First-principles data

compound	symmetry	case	functional	remark	result
a-InZnO (In:Zn = 1:2)	-	Zn atom (bonded to 4 O; 3.73 Å from the defect) at an O vacancy holding one H (charge -1; as H on metal; the missing O was bonded to 1 In and 2 Zn; nearest metals Zn at 1.8 Å, Zn at 2.0 Å, In at 2.2 Å, In at 3.2 Å and Zn at 3.3 Å)	DFT-r2SCAN	not checked against measurements; a learned potential made the glass; it may ionize in a larger cell; metals trap two of the electrons, and in HSE06 such forms are almost never as stable as charge +1; without the cell's charged background, about 0.2 eV higher per unit of positive charge; with the core hole its sign may differ	initial-state Zn 1s core-level binding energy shift relative to the Zn average in the defect-free film 0.62 eV; ΔEB(Zn 1s, initial state) with respect to the same site in the defect-free cell 0.19 eV
Pca21-phase HfO2 doped with 6.25% La and 3.12% Si (cation-site basis) and containing 1.56% compensating O vacancies (O-site basis)	-	fully relaxed, single Hf29La2SiO63 SQS	r²SCAN+rVV10	a more distorted form of the stress-free polar phase is lower	mean static k value at fixed strain 22.3; ε11^S (static, a = long axis) 19.1; low-frequency dielectric constant along [010], clamped cell 24.4; static relative permittivity εr along the polar c-axis at constant strain 23.3
Si on C's site near the interface of SiO2 on the polar faces of 4H-SiC	-	6.4 Å into the 4H-SiC from interface 1, the Si face, (0001), of 4H-SiC against SiO2, at a site bonded to 4 Si	DFT-r2SCAN	one site in one model; shallow levels aren't counted	lowest-formation-energy charge state with the Fermi level at the valence band edge of 4H-SiC 1 e; equilibrium defect charge with EF aligned to the bottom of the conduction band of 4H-SiC 0.00 e
diffusion of the Cu self-interstitial along the (112)[1-10] symmetric tilt grain boundary in θ-CuAl2	-	-	DFT-PBEsol	not checked against measurements; may depend on the cell's width	ΔEm ([1-10]) 1.31 eV; ΔEm ([11-1]) 1.31 eV; migration barrier along the easiest direction, referenced to bulk 0.63 eV; migration barrier in the easiest direction minus the bulk's, plus the segregation energy -0.61 eV
C2H5* + O* → CH3CH* + OH* on Co(0001)	-	-	RPBE//rev-vdW-DF2	-	activation energy Ea (reference: reactants adsorbed separately) 1.10 eV
adsorbed C2H6 on the Si0.5Ge0.5(100)-2×1 surface with singly H-terminated dimers (one H per dimer atom)	-	coverage 0.82 × 10¹⁴ cm⁻², molecular state	r²SCAN+rVV10	one random arrangement of the alloy	shortest nonbonded H···H distance between adsorbate and surface 2.43 angstrom; largest Δd(C-H) on adsorption 0.002 angstrom; largest change in C-C bond length on adsorption -0.001 angstrom
formation of Al(N(CH3)2)3Cl* and RuCl3* from Al(N(CH3)2)3* and RuCl4* on the Al termination of RuAl(100)	-	-	harmonic transition-state theory on RPBE//rev-vdW-DF2	a bond is so stretched that an adsorbate may be little more than its pieces; the barrier may be too low, as DFT didn't follow the whole path; only an estimate, as no saddle converged	log10 kb (s⁻¹ per site, unit coverages) at 300 °C 7.8
gas-phase dissociative ionization e⁻ + SnH2(OMe) → SnH2 + OCH3⁺ (rearranged) + 2 e⁻	-	-	ωB97M-V//ωB97X-D3(BJ)	not checked against measurements	0 K thermochemical threshold energy 9.29 eV
diamond cubic Si	No. 227	Pt_{Si}–F_{i} pair, charge -1, C1 but nearly Cs symmetry, local vibrational mode: the only one found about its light atoms, mainly a stretch of Si-F	DFT-r2SCAN	further local modes may be missing	harmonic vibrational frequency 759 cm⁻¹; vibrational wavenumber in the harmonic approximation using a cell with 64 sites and a single k point 758 cm⁻¹; ω_harm (²⁸Si → ³⁰Si at one Si 1.64 Å from defect F) 749 cm⁻¹
bare m-WO3(001) with adsorbed Mo(C6H6)2	-	coverage 0.92 × 10¹⁴ cm⁻², molecular state	r²SCAN+rVV10	not checked against measurements; the gap nearly closes, so it's sensitive to the cell and method	ΔE_ads (negative means binding) -2.03 eV
SiI2OH/MoSi2(10-11) (hexagonal phase, Si termination)	-	-	optB88-vdW//rev-vdW-DF2	the same calculation in rev-vdW-DF2 missed its lab check	formation energy referenced to gas-phase H2O, SiH4, HI and H2 -3.64 eV
amorphous InGaZnO4 surface with an OH density of 6.9 nm⁻²	-	reaction O-H* + O-Sn(NMe2)3* → (O)2Sn(NMe2)2* + HNMe2 (later ligand exchange; following O-H* + Sn(NMe2)4 → O-Sn(NMe2)3* + HNMe2; the grafted Sn is bonded to two O of the surface), 1.16 nm² surface cell	r²SCAN+rVV10	this method missed its lab check on barriers; one patch of a glass that a learned potential made; other bonds change too	activation energy of the reverse reaction starting from the adsorbed products 0.07 eV; overall reaction barrier, maximum energy rise from any state to a subsequent state, including product desorption 2.60 eV